Q: What does PBEsol+D3 give for Ca$_3$Ag$_2$AuPSb$_2$ (Amm2) (remark: doubtful: it includes the strain energy of another functional's geometry)?
A: The ΔE$_{mix}$ vs. P$\bar{6}$2m Ca$_3$Ag$_3$PSb$_2$ and P$\bar{6}$2m Ca$_3$Au$_3$PSb$_2$ is -0.672 meV per atom.